Calculated properties

CaPd2Ag4 (I4/mmm) was studied in optB86b-vdW, where its density of states within about 0.4 eV of the Fermi energy equals 0.343 states/eV per atom.